First-principles data

* low-density non-crystalline InGaZnO₄ (mass density 5.24 g/cm³), O atom (bonded to 3 In and 1 Ga; 2.54 Å from the defect) at an O vacancy (charge 0; the missing O was bonded to 1 In, 1 Ga and 1 Zn; nearest metals Ga at 1.5 Å, Zn at 1.7 Å, In at 2.3 Å, Zn at 3.0 Å and Zn at 3.2 Å): r2SCAN meta-GGA (remark: not checked against measurements; a learned potential made the glass; the structure isn't a minimum in HSE06; with the core hole its sign may differ) initial-state O 1s binding-energy shift (relative to its element's mean in the defect-free film) 0.18 eV, initial-state O 1s binding-energy shift (relative to the same atom without the defect) 0.18 eV
* amorphous mixed oxide of indium, gallium and zinc in the atomic proportions 2:1:1, O atom (bonded to 3 In; 3.97 Å from the defect) at an O vacancy holding two H (charge +2; as one H on metal and a hydroxyl; the missing O was bonded to 1 In, 1 Ga and 2 Zn; nearest metals In at 1.8 Å, Zn at 2.0 Å, Zn at 2.2 Å, Ga at 2.4 Å and Zn at 3.6 Å): r2SCAN meta-GGA (remark: not checked against measurements; a learned potential made the glass; without the cell's charged background, about 0.2 eV higher per unit of positive charge; with the core hole its sign may differ) initial-state O 1s binding-energy shift (relative to its element's mean in the defect-free film) -0.33 eV, initial-state O 1s binding-energy shift (relative to the same atom without the defect) 0.00 eV
* amorphous mixed oxide of indium, gallium and zinc in the atomic proportions 1:4:1, O atom (bonded to 2 Ga and 1 Zn; 3.91 Å from the defect) at an O vacancy (charge 0; the missing O was bonded to 1 In and 2 Ga; nearest metals Ga at 1.3 Å, Ga at 1.6 Å, In at 2.2 Å, In at 3.4 Å and Ga at 3.4 Å): r2SCAN meta-GGA (remark: not checked against measurements; a learned potential made the glass; with the core hole its sign may differ) initial-state O 1s binding-energy shift (relative to its element's mean in the defect-free film) 0.18 eV, initial-state O 1s binding-energy shift (relative to the same atom without the defect) 0.01 eV
* amorphous mixed oxide of indium, gallium and zinc in the atomic proportions 1:1:2, O atom (neighbours Zn at 1.88 Å (which has 4 O), In at 2.13 Å (5 O), In at 2.26 Å (6 O), In at 2.48 Å (6 O)), defect-free, quenched sample 2: r2SCAN meta-GGA (remark: not checked against measurements; a learned potential made the glass) initial-state O 1s binding-energy shift (relative to its element's mean in the defect-free film) -0.21 eV
* amorphous In-Ga-Zn oxide (In:Ga:Zn = 4:2:3), O atom (bonded to 2 Ga and 1 Zn; 3.68 Å from the defect) at an O vacancy holding two H (charge 0; as two H on metals; the missing O was bonded to 4 In; nearest metals In at 2.1 Å, In at 2.2 Å, In at 2.6 Å, In at 2.6 Å and In at 3.3 Å): r2SCAN meta-GGA (remark: not checked against measurements; a learned potential made the glass; with the core hole its sign may differ) initial-state O 1s binding-energy shift (relative to its element's mean in the defect-free film) 0.38 eV, initial-state O 1s binding-energy shift (relative to the same atom without the defect) 0.12 eV
* amorphous mixed oxide of indium, gallium and zinc in the atomic proportions 2:2:1, O atom (bonded to 2 Ga and 1 Zn; 3.12 Å from the defect) at interstitial H (charge +1; as a hydroxyl; nearest metals Ga at 2.3 Å, Ga at 2.5 Å, Ga at 2.6 Å, In at 2.7 Å and In at 3.5 Å): r2SCAN meta-GGA (remark: not checked against measurements; a learned potential made the glass; includes a lasting rearrangement of the glass; without the cell's charged background, about 0.2 eV higher per unit of positive charge; with the core hole its sign may differ) initial-state O 1s binding-energy shift (relative to its element's mean in the defect-free film) -0.61 eV, initial-state O 1s binding-energy shift (relative to the same atom without the defect) -0.17 eV